Simulation summary

Q: What does r2SCAN+rVV10 give for the etch step PF3(g) → F (on 2 Mg) + PF2 (on 2 Mg and 1 O), with the surface's Mg-O parted (PF3 breaking its P-F bond) on clean (100) facet of MgO (1.41 nm² cell) (remark: the saddle covers only a later part of the step; the saddle may be that of another motion; charges from the smooth valence density)?
A: The total QTAIM charge of the gas-derived atoms at the transition state is -0.23 e.